Calculated properties

Crystal & System & Functional & Remark & σ_peak (O K-edge absorption, 1st of 2 peaks) [Mb] & Maximum cross-section σ_max of O K-edge absorption peak 2 of 2 [Mb] \\
\hline
a-InGaZnO4 at a low density of 5.53 g/cm³ & O atom (neighbours Ga at 1.85 Å (which has 4 O), Zn at 2.04 Å (3 O), Zn at 2.05 Å (5 O), In at 2.14 Å (5 O)), non-defective cell, melt-quench realization 3, spectrum broadened by 1 eV, photon energies calibrated using the experimental ZnO peak & LAK with a full core hole on r²SCAN geometries & not checked against measurements; a learned potential made the glass & 1.31 & 0.79 \\